At the DFT (LDA) level, Ta/N co-substituted polar orthorhombic Hf0.5Zr0.5O2, Ta at 6.25% of the cation sublattice and N at 3.12% of the anion sublattice (stress-free boundary conditions, one quasirandom Hf15Zr15Ta2O62N2 simulation cell, whole-cell polarization switching that swaps polar and spacer layers) (remark: not checked against measurements) shows an E_reversed − E_initial (dopants fixed in place) of 17.3 meV per formula unit and a half the switched polarization along c of 57.2 μC cm⁻².

At the DFT-PBEsol level, SrRu4Sb12 in Im-3 (r2SCAN lattice parameters and atomic positions) shows a ρ₀ × λ, isotropic constant electron mean free path of 49.6 ×10⁻¹⁶ Ω m².

At the harmonic transition-state theory on r2SCAN+rVV10//rev-vdW-DF2 level, the reaction acac* + O* → CH3C(O)CC(CH3)O* + OH* on Ir(211) (acac: acetylacetonate) (remark: the same calculation in rev-vdW-DF2 missed its lab check on barriers; a much lower path may exist) shows a log10 k_fwd (s⁻¹ per site, unit coverages) at 200 °C of -7.7, a log10 k_fwd (s⁻¹ per site, unit coverages) at 300 °C of -4.1, a log10 k_fwd (s⁻¹ per site, unit coverages) at 400 °C of -1.6 and a lg(k_rev/s⁻¹) at 300 °C, site-normalised, unit coverages of -5.3.

According to r2SCAN-D4//ωB97X-D3(BJ), the gas-phase silylation MoH2Cp2 + SiH2Cl2 → MoH(SiHCl2)Cp2 + H2 (remark: not checked against measurements) has a ΔrH(298 K) of -60.5 kJ/mol.

According to LAK + Boltzmann transport with a constant mean free path, Y3Pd4 in R-3 (r2SCAN structure) (remark: not checked against measurements) has an orbital contribution to the transverse MR ratio (3-axis avg., B·λ = 100 T·nm) of 3.0 %, an orbital contribution to the transverse MR ratio (3-axis avg., B·λ = 1000 T·nm) of 60 %, an ordinary (orbital) longitudinal magnetoresistance averaged over three axes at a field–mean-free-path product of 100 T nm of 1.6 % and an ordinary (orbital) longitudinal magnetoresistance averaged over three axes at a field–mean-free-path product of 1000 T nm of 28 %.

According to LAK on r2SCAN geometries, a Zn atom (bonded to 4 O at 1.92 to 2.09 Å) in non-crystalline InGaZnO4 formed by cooling at 3 kelvin per picosecond (sample 2, generated by quenching, no defect introduced) (remark: such values missed their lab check; a learned potential made the glass) has a ⁶⁷Zn NMR quadrupolar coupling parameter C_Q of 23.5 MHz.

At the optB88-vdW//rev-vdW-DF2 level, the reaction CH3C(O)CHC(O)CH2O* → CH3C(O)CHC(CH2)O* + O* on Cu(111) (remark: the same calculation in rev-vdW-DF2 missed its lab check) shows an activation energy from the adsorbed reactant of 0.94 eV.

At the DFT-r2SCAN level, a freestanding 0.67 nm (010) film of NiSi in Pnma (4 ML thick) shows a N(EF) of 0.357 states/(eV atom).

At the HSE06 on r2SCAN geometries level, a Zn atom (neighbours O at 1.90, 1.96 and 2.02 Å; nearest metal Zn at 2.79 Å; 1.71 Å from the defect) with the most spin in its sphere at an O vacancy (charge +1; the missing O was bonded to 4 Zn; nearest metals Zn at 1.7 Å, Zn at 2.1 Å, Zn at 2.1 Å, Zn at 2.6 Å and Zn at 3.2 Å) in non-crystalline Ga-Zn oxide of metal composition Ga:Zn = 1:2 (remark: not checked against measurements; a learned potential made the glass; the isotropic part lacks core polarization; this form is never the stable one in HSE06) shows a ⁶⁷Zn isotropic hyperfine parameter A_iso of 322 MHz, a smallest-magnitude ⁶⁷Zn A-tensor principal component of 310 MHz, an intermediate-magnitude principal value of the ⁶⁷Zn hyperfine tensor of 312 MHz and a principal value of A(⁶⁷Zn) with the largest magnitude of 342 MHz.

At the r2SCAN-D4//ωB97X-D3(BJ) level, the gas-phase dissociative ionization e⁻ + TaCl4(OPh) → TaCl4⁺ + OPh + 2 e⁻ (remark: not checked against measurements) shows a thermochemical threshold at 0 K of 10.30 eV.

At the PBE0-D3(BJ)//ωB97X-D3(BJ) level, ion-pair production in the gas phase (e + SiH2(OSiH3) → SiH(OSiH3)⁺ + H⁻ + e) (remark: not checked against measurements) shows a thermochemical threshold at 0 K of 10.16 eV.

At the DFT-HSE06 level, the •Si≡N3 defect near the interface of Si3N4 on polar-face GaN (GaN(000-1)/a-Si3N4, N face, interface 2, distance 1.0 Å into a-Si3N4) (remark: one site in one model) shows a net spin moment of the cell at charge 0 of 1 Bohr magnetons, a d(Si–N), shortest bond of the Si atom, q = 0 of 1.761 angstrom, an IAO partial charge on Si (charge state 0) of 1.09 e and a Hirshfeld spin moment of the Si atom carrying the most spin, charge state 0 of 0.56 Bohr magnetons.